Cs$_2$LiInF$_6$ (space group Fm$\bar{3}$m) was studied in HSE06, on the structure from r2SCAN, where its high-frequency dielectric constant (HSE06) equals 2.31.

Within r2SCAN+rVV10, for the best-conducting or the mean polarisation, Ag$_6$ClF$_2$ (space group P$\bar{3}$m1) is found to have a lowest plasmon energy (best-conducting or mean polarization) of 2.10 eV.

Within at 0 K, r2SCAN, RbAsH$_2$ (space group Pc) is found to have a largest linear electro-optic coefficient at constant strain of 12.05 pm/V, a maximum n³r (clamped) of 87.8 pm/V and a clamped n³r/ε in the optimal direction (ε parallel to the applied field) of 6.69 pm/V.

B2S2O9 (space group C2) was studied in r2SCAN+rVV10, where its net spin moment equals 0.00 μ_B/atom.

Y2O2(O2) (space group P21/c) was studied in r2SCAN+rVV10, where its formation energy ΔE$_{cp}$ relative to the most competing phases equals 20 meV per atom.

Within DFT-r2SCAN, CaLa$_2$SnO$_6$ (space group P2$_1$/c) is found to have a net spin moment of 0.00 μ_B/atom.

Within r2SCAN+rVV10, petedunnite (CaZnSi2O6) (space group C2/c) is found to have a min ω$_{opt}$(Γ) of 110 cm-1 and a top of the phonon spectrum at Γ with the LO–TO correction applied of 1130 cm-1.

Within DFT-HSE06, LuAsO4 (space group I41/a) is found to have a calculated smallest direct band-gap energy E$_g$,dir of 5.93 eV and a crystal density of 7.72 g/cm³.

Within DFT-HSE06, ordered Mg$_{0.25}$Cd$_{0.75}$O (space group Pmn2$_1$) is found to have a net spin moment of 0.00 μ_B/atom.

Ag$_2$ZnP$_2$O$_7$ (space group P4$_2$/mnm) was studied in DFT-r2SCAN, where its calculated Kane energy parameter of the lowest vertical band-to-band transition equals 0.00 eV.

Ni$_5$Be$_2$H$_2$ (space group I$\bar{4}$m2) was studied in DFT-r2SCAN, where its atomic volume equals 8.0 A^3/atom.

Within r2SCAN+rVV10, from the optical spectrum, KCu$_2$S$_2$ (space group I4/mmm) (wavelength: 1494, thickness: 10) is found to have a Drude plasma energy ħω_p of 2.60 eV.

Within r2SCAN+rVV10, Tl4Ba3S5 (space group P-3m1) is found to have a net spin moment of 0.00 μ_B/atom.

CsBH4 (space group F-43m) was studied in DFT-r2SCAN, where its atomic volume equals 16.4 A^3/atom.

NaPtGe (space group Pnma) was studied in DFT-r2SCAN, where its net spin moment equals 0.00 μ_B/atom.

Within DFT-r2SCAN, BaScO(BO$_3$) (space group P$\bar{6}$) is found to have a crystal density of 4.41 g/cm³ and an energy of cohesion of 6.62 eV/atom.

Within r2SCAN+rVV10, Y$_2$NiAs$_2$ (space group P6$_3$/mmc) is found to have an atomic volume of 20.4 A^3/atom.

Within DFT-HSE06, NaBe4TaO7 (space group F-43m) is found to have a calculated bandgap of 5.77 eV.

Ti$_2$TaAu (space group P4/mmm) was studied in DFT-r2SCAN, where its net spin moment equals 0.00 μ_B/atom.

ScPtSn (space group Pnma) was studied in DFT-r2SCAN, where its E$_{form}$ equals -1.02 eV/atom.

Within DFT-r2SCAN, TiReTc (space group P4/mmm) is found to have a crystal density of 12.48 g/cm³, an energy of cohesion of 6.51 eV/atom and a density of states at the Fermi level of 0.646 per eV per atom.

TlY(CO$_3$)$_2$ (space group R$\bar{3}$) was studied in DD-r2SCANH with spin-orbit coupling, where its E$_g$^dir − E$_g$ (DD-r2SCANH) equals 0.14 eV.

Cs2OsO2F4 (space group I4/mmm) was studied in G0W0 with spin-orbit coupling, where its calculated bandgap equals 5.12 eV.

Within r2SCAN+rVV10, zircon-type YVO$_4$ is found to have an E$_{form}$ of -3.33 eV/atom.